Simulation summary

Task: estimate the B3LYP-D4/C-PCM result for the aqueous oxidation of the Si-H bond of Si(OSiH3)3-H (a cluster model of silicon's native oxide) by H2SO5 (3 further explicit waters, etchant at 1 mol/L, its parts already together, multistep oxidation) (remark: this method missed its lab check).
Answer: Gibbs energy rise at 25 °C (between the two points that set ωB97M-V's barrier) 104.5 kJ/mol

Q: What does B3LYP-D4/C-PCM give for the reaction of the HF$_2$⁻ anion with Sn(OH)$_3$–OSn(OH)$_3$ (model compound for SnO$_2$) that cleaves the Sn–O linkage in water (4 additional explicit water molecules, 1 M etchant, pathway in which the metal first binds the incoming group) (remark: this method missed its lab check; the metal has fewer neighbors than in many solids, so may react far more easily than its film; the metal may hold too few waters; ωB97M-V's barriers on metals are below measured ones; forms with a further bridge, which can be much lower, were left out)?
A: The Gibbs energy rise at 25 °C (between the two points that set ωB97M-V's barrier) is 54.3 kJ/mol.

Q: What does B3LYP-D4/C-PCM give for silicon–silicon bond cleavage of SiH$_3$–SiH$_3$ by F⁻ in water, modelling silicon (associative pathway, 4 additional explicit waters, etchant concentration 1 mol/L) (remark: this method missed its lab check; rough, as its top isn't a saddle)?
A: The Gibbs energy rise at 25 °C (between the two points that set ωB97M-V's barrier) is 108.0 kJ/mol.

Task: estimate the B3LYP-D4/C-PCM result for the aqueous Si-N bond scission in Si(OSiH$_3$)(NH$_2$)$_2$-NHSiH$_3$, a silicon oxynitride cluster, by HF in the presence of HCl (3 additional explicit water molecules, 1 M preassociated etchant, associative pathway) (remark: this method missed its lab check; probably overstates the barrier, as another protonated group would leave first; ωB97M-V's Si-N barriers are far below those from measured etch rates).
Answer: Gibbs energy rise at 25 °C (between the two points that set ωB97M-V's barrier) 26.3 kJ/mol

Q: What does B3LYP-D4/C-PCM give for the aqueous cleavage of the Si-N bond of Si(CH3)3-NHSiH3 (a cluster model of SiCN) by HF with HCl (3 further explicit waters, etchant at 1 mol/L, its parts already together, direct path with no adduct) (remark: this method missed its lab check; ωB97M-V's Si-N barriers are far below those from measured etch rates)?
A: The Gibbs energy rise at 25 °C (between the two points that set ωB97M-V's barrier) is 52.8 kJ/mol.

Q: What does B3LYP-D4/C-PCM give for the cleavage of the Si-N bond in Si(NHSiH$_3$)$_2$(NH$_2$)-NH$_2$ (Si3N4 cluster model) by aqueous HF in the presence of HCl (3 additional explicit water molecules, 1 M preassociated etchant, associative pathway) (remark: this method missed its lab check; ωB97M-V's Si-N barriers are far below those from measured etch rates)?
A: The Gibbs energy rise at 25 °C (between the two points that set ωB97M-V's barrier) is 51.3 kJ/mol.

Task: estimate the B3LYP-D4/C-PCM result for the scission of the Si-N bond of SiF$_3$-NHSiH$_3$ (a Si3N4 model cluster) by OH⁻ in aqueous solution (associative pathway, 6 additional explicit waters, etchant concentration 1 mol/L) (remark: this method missed its lab check; ωB97M-V's Si-N barriers are far below those from measured etch rates).
Answer: Gibbs energy rise at 25 °C (between the two points that set ωB97M-V's barrier) 63.3 kJ/mol

Q: What does B3LYP-D4/C-PCM give for Ta-N bond breaking by aqueous HCl etchant on surface-oxidized Ta nitride (surface cluster model TaO(OH)$_2$-NHTaO(OH)$_2$) (3 extra explicit H2O, [preassociated etchant] = 1 M, via initial coordination of the entering group to the metal) (remark: this method missed its lab check; the metal has fewer neighbors than in many solids, so may react far more easily than its film; the metal may hold too few waters; ωB97M-V's barriers on metals are below measured ones; forms with a further bridge, which can be much lower, were left out)?
A: The Gibbs energy rise at 25 °C (between the two points that set ωB97M-V's barrier) is 38.8 kJ/mol.

Q: What does B3LYP-D4/C-PCM give for the reaction of H$_3$PO$_4$ with Y(OH)F(H$_2$O)–OY(OH)$_2$(H$_2$O) (model compound for Y$_2$O$_3$) that cleaves the Y–O linkage in aqueous solution (3 additional explicit water molecules, 1 M etchant, pathway in which the metal first binds the incoming group) (remark: this method missed its lab check; the vibrations don't confirm a saddle; the metal has fewer neighbors than in many solids, so may react far more easily than its film; the metal may hold too few waters; ωB97M-V's barriers on metals are below measured ones; forms with a further bridge, which can be much lower, were left out)?
A: The Gibbs energy rise at 25 °C (between the two points that set ωB97M-V's barrier) is 37.7 kJ/mol.

Task: estimate the B3LYP-D4/C-PCM result for the reaction of HF with Si(OH)F$_2$–OSiH$_3$ (model compound for SiO$_2$) that cleaves the Si–O linkage in aqueous solution (associative pathway, 2 additional explicit waters, etchant concentration 1 mol/L) (remark: this method missed its lab check).
Answer: Gibbs energy rise at 25 °C (between the two points that set ωB97M-V's barrier) 43.6 kJ/mol

Task: estimate the B3LYP-D4/C-PCM result for the reaction of H$_3$PO$_4$ with Si(OH)$_3$–OSiH$_3$ (model compound for SiO$_2$) that cleaves the Si–O linkage in aqueous solution (associative pathway, 6 additional explicit waters, etchant concentration 1 mol/L) (remark: this method missed its lab check).
Answer: Gibbs energy rise at 25 °C (between the two points that set ωB97M-V's barrier) 68.6 kJ/mol

Task: estimate the B3LYP-D4/C-PCM result for neutral Si–N hydrolysis of SiF$_3$-N(SiH$_3$)$_2$ (Si3N4 cluster model) in water (no further explicit waters, etchant at 1 mol/L, associative path) (remark: this method missed its lab check; ωB97M-V's Si-N barriers are far below those from measured etch rates).
Answer: Gibbs energy rise at 25 °C (between the two points that set ωB97M-V's barrier) 119.4 kJ/mol

Q: What does B3LYP-D4/C-PCM give for the aqueous cleavage of the Al-Sb bond of AlCl2(H2O)-SbH2 (a cluster model of AlSb) by HCl (3 further explicit waters, etchant at 1 mol/L, its parts already together, direct path with no adduct) (remark: this method missed its lab check; the metal has fewer neighbors than in many solids, so may react far more easily than its film; the metal may hold too few waters; ωB97M-V's barriers on metals are below measured ones)?
A: The Gibbs energy rise at 25 °C (between the two points that set ωB97M-V's barrier) is 56.3 kJ/mol.